Computed values

formula & symmetry & case & theory & remark & result \\
\hline
tetragonal ordered In$_{0.5}$Al$_{0.5}$P & P$\bar{4}$m2 & I incorporated on the P sublattice & r2SCAN & - & nearest-neighbor I-Al distance (charge state +2) 2.80 angstrom; Δr(I) from the lattice site, q = +2 0.02 angstrom; nearest-neighbor I-Al distance (charge state 0) 2.78 angstrom; Δr(I) from the lattice site, q = 0 0.20 angstrom \\
In$_{2}$O$_{3}$ (cubic, Ia-3) with 4.17% S occupancy of the O sublattice (1.9×10²¹ cm⁻³) & - & regularly spaced neutral dopants, constrained to the pristine r2SCAN cell, no SO coupling & r2SCAN & the same calculation in HSE06 missed its lab check; other states lie between the host-like edges & computed doping-induced band gap change between the host-like band edges 0.165 eV \\
β-Ga$_{2}$O$_{3}$ & C2/m & Si incorporated on the Ga sublattice complexed with Fe incorporated on the Ga sublattice, +1 charge state, S = 5/2, on a 4-fold coordinated Ga site (mean Ga–O distance 1.84 Å) and a 6-fold one (mean Ga–O distance 2.00 Å), near-Cs symmetry & r2SCAN on HSE06 geometries & - & total spin population on the Fe atoms 4.20 electrons; total spin population on the Ga atoms 0.04 electrons; total spin population on the O atoms 0.75 electrons; total spin population on the Si atoms 0.00 electrons \\
4H-SiC & P63mc & vanadium (V, which isn't a vacancy) on Si's site next to interstitial H, 4H polytype, charge -2, spin 1, on the quasi-cubic site of Si, about Cs symmetry, nucleus: Si with 4 C at 1.82 to 1.90 Å, 3.11 Å from the atom with the most spin, mean of 2 alike & r2SCAN on HSE06 geometries & - & spin-up minus spin-down electron count in the atom's Voronoi cell 0.011 electrons \\
(Zn, Sn)-codoped w-GaN with Zn on 4.17% and Sn on 4.17% of cation sites & - & no applied stress, one quasirandom Ga$_{44}$Zn$_{2}$Sn$_{2}$N$_{48}$ supercell, single-domain homogeneous reversal by way of the h-BN-type structure & PBEsol & the same calculation in r2SCAN+rVV10 missed its lab check; real films switch at far lower fields & theoretical intrinsic coercivity from the steepest slope of the polarization-reversal path, forward 36.7 MV/cm; intrinsic switching field from the maximum slope of the energy path, backward 36.6 MV/cm \\
elementary step (CH$_{3}$)$_{3}$CNH$_{2}$* → CH$_{3}$C(CH$_{2}$)(CH$_{3}$)NH$_{2}$* + H* on Ir(111) precovered with 1.9 cyclopentadienyl groups per nm² & - & periodic surface cell of 1.61 square nanometres & RPBE//rev-vdW-DF2 & the layer has a lower arrangement that the search missed & E$_{TS}$ − E$_{IS}$, with the adsorbed reactant as initial state 1.21 eV \\
non-crystalline GeSe$_{2}$ & - & one Xe atom, at the bottleneck in one periodic cell, closest contact 3.33 Å between Xe of the gas and Se of the glass, opening centred 2.23 Å from the nearest atom of the undisturbed structure & PBE0-D3(BJ) on r2SCAN+rVV10 geometries & not checked against measurements; a learned potential made the glass; what the saddle joins is unconfirmed; counted from a lower form of the glass; the top is approximate, as no saddle converged & activation energy for permeation, from the gas phase to the top of the easiest path through the glass 1.43 eV; diffusion barrier (highest point on the lowest-barrier path through the glass, relative to the lowest-energy site) 1.71 eV \\
an N vacancy near the interface of SiO2 on Si3N4 (model 2) & - & 4.9 Å into the amorphous Si3N4 from interface 2, at a site bonded to 3 Si & TASK & one site in one model; a metastable level in HSE06; the glass itself may hold the carrier; not converged with the cell's size; the same calculation in HSE06 missed its lab check & E$_{t}$ − E$_{v}$ (-1/-2), a-Si$_{3}$N$_{4}$ 3.93 eV \\
otherwise clean (001) surface of GaAs in the β2(2×4) structure & - & reaction C(CH3)3* → H* + CH2C(CH3)2(g) (β-hydride elimination; the group's β H atom goes to the Ga atom that bore the alkyl) at a threefold atom at the trench's edge and the dimer atom that it bears (Ga-C(CH3)3 and bare As), 2.55 nm² simulation cell & RPBE//r2SCAN+rVV10 & not checked against measurements & activation energy barrier (E$_{a}$) 0.92 eV; reverse barrier from the adsorbed products 0.23 eV; energetic span of the reaction path, desorption included (largest rise from any state to a later one) 0.92 eV \\
hydroxylated wurtzite ZnO(0001), with 5.6 bridging OH per nm² & - & surface Zn atom (bonded to 4 O; 1.3 Å below the adsorbate-free surface's top heavy atom; one of 4 alike) beside intact adsorbed HfCp(NMe2)3, coverage 0.92 per nm² & HSE06 ΔSCF on r2SCAN+rVV10 geometries & its lab check passed, but had no case like this; the slab has an unscreened polarization field; partly dissociated, with a bond stretched by over 18%; the slab's own field lowers the top's lines by roughly 0.2 eV against the substrate's; its calibration, in a metal, may not carry over; a bond of the surface opens; less sure, as electrons probably drifted into a level that the hole pulls down & Zn 2p3/2 core ionization energy (relative to the vacuum level of the surface with no adsorbate, calibrated using one experimental peak) 1024.68 eV \\
Co diffusion along the coincidence interface of Cu(111) with C-terminated 3C-SiC(-1-1-1) & - & 13:9 surface unit cells, twist angle 13.9°, in-plane strain in SiC of -1.4% and -1.4% & r2SCAN & this method missed its lab check; an idealized interface & E$_{seg}$ relative to the most stable bulk Cu site (negative = bound) -0.21 eV \\
an extra Sr atom in organosilicate glass (SiCOH) with one methyl group to three Si & - & mean over cells' lowest sites & r2SCAN+rVV10 on r2SCAN geometries & not checked against measurements; the glass is a bond-switching model & (2+/0) defect level above the top of the valence band 3.84 eV \\
rutile TiO$_{2}$ & - & Ir incorporated on the Ti sublattice, charge +2, spin 3/2, about D2h symmetry, nucleus: O with 3 Ti at 1.93 to 2.00 Å, 3.5 Å from the atom with the most spin, mean of 4 alike & PBEsol on HSE06 geometries & - & isotropic hyperfine parameter a for ¹⁷O -0.24 MHz; anisotropic part b of the ¹⁷O hyperfine interaction (A∥ = a$_{iso}$ + 2b) -0.73 MHz; spin-up minus spin-down electron count in the atom's Voronoi cell 0.012 electrons \\
cubic AlNi & Pm$\bar{3}$m & vacancy-mediated Bi diffusion, starting from Bi_Ni + V_Ni, lowest-energy pair with Bi moved to the Al site & optB86b-vdW on r2SCAN geometries & not checked against measurements; an upper bound; activation energies built on it missed their lab check & E$_{m}$ (3D) 2.32 eV; peak energy of the highest impurity–vacancy exchange step, measured from the most strongly bound impurity–vacancy pair 1.07 eV \\
monoclinic ZrO2 & P21/c & C on O's site next to La on Zr's site, charge +3, on the O site with 3 Zr at 2.05 to 2.16 Å, atom: Zr with 6 O at 2.09 to 2.22 Å and 1 C at 2.47 Å, 2.3 Å from the defect & HSE06 ΔSCF on r2SCAN geometries & such values missed their lab check, which had only other elements & Zr 3d XPS chemical shift relative to the defect-free host 0.55 eV \\
HF-mediated Si–N bond cleavage in the Si(OH)$_{3}$-NH$_{2}$ cluster model of SiN_x in water & - & no extra explicit H2O, [etchant] = 1 M, associative mechanism & LC-ωPBE-D3(BJ)/SMD//B3LYP-D4 & this method missed its lab check; the change with temperature is unreliable; ωB97M-V's Si-N barriers are far below those from measured etch rates & per-bond log10 TST rate (rate in s⁻¹) for 1 M etchant at T = 80 °C 9.2 \\